compound  symmetry  system  functional  remark  result
RbSrCl2Br(101) surface  #127  film thickness 7.0 Å  LDA  doubtful: it includes the strain energy of another functional's geometry  surface energy 0.27 J/m2
GeSeTe  I212121  -  GGA-PBEsol  doubtful: the gap is so narrow that the bands may be inverted  mean electron effective mass 0.28 m_e
InAl4P4Sb  #160  neutral P on the In site (P_In), 40-atom cell, μi = μi(pure element)  HSE  doubtful: it includes the strain energy of another functional's geometry  formation energy 2.42 eV
CdO  Fm-3m  neutral Cd vacancy, 32-atom cell, O-rich  LDA  doubtful: it includes the strain energy of another functional's geometry  formation energy 1.85 eV
Ru3PtAl4  #166  -  LAK  -  density of states within about 0.4 eV of the Fermi level 0.328 states/eV per atom
LiInSi2O6 clinopyroxene  -  substitutional Pb on the In site (Pb_In), substituted fraction x = 1/4  mBEEF  -  net spin moment of the cell 1 μB; largest spin moment on one atom 0.314 μB
LiSr2RuO6  I4/m  -  GGA-PBEsol  doubtful; without LO-TO splitting  highest zone-center phonon frequency 735 cm-1
HfAg  -  (001) film, about 13 Å thick, with Zr for the outermost Hf  v2-sregTM  -  work function 4.18 eV
Sr2SnO4  #138  substitutional Na on the Sr site (Na_Sr), substituted fraction x = 1/8  optB86b-vdW  -  net spin moment of the cell 1.001 μB; largest spin moment on one atom 0.156 μB
Au  #225  Li on a lattice site (Li_Au), substituted fraction x = 1/27  r²SCAN  doubtful  density of states within about 0.4 eV of the Fermi level 0.277 states/eV per atom
TaNb2Mo3  #65  substitutional Hf on the Mo site (Hf_Mo) (next to 4 Mo and 4 Nb), substituted fraction x = 1/12  GGA-PBEsol  -  substitution energy 0.42 eV
ordered Ag3In0.5Al0.5(11-20) surface  #148  film thickness 7.6 Å  HSEsol  doubtful: it includes the strain energy of another functional's geometry  surface energy 0.97 J/m2